Simulation summary

Task: estimate the CHGNet 0.3.0 (machine-learned potential) result for AgO3Ta [Pm-3m].
Answer: min. optical phonon freq. at Γ (imag. as negative) -101.4 cm⁻¹